Computed values

Calculations on Co4Pd (R-3m) with HSE06 yield a computed band-gap energy of 0.0 eV.